Computed values

According to PBEsol, zinc-blende GaAs (space group F-43m) has a longitudinal speed of sound in a polycrystal of 4.888 km/s, a transverse speed of sound in a polycrystal of 2.847 km/s and an elastic Debye temperature of 332.2 K. Measurements on GaAs (F-43m) find a longitudinal speed of sound of 5.24 km/s, a transverse speed of sound of 3.35 km/s (single crystal, 300 K, piezoelectrically active shear mode) and a Debye temperature of 344 K (zincblende, 300 K).
At the SevenNet-l3i5 (machine-learned potential) level, the (110) surface of ZnCl2 (space group I-42d) (6.2 Å film) shows a surface energy of 0.22 J/m².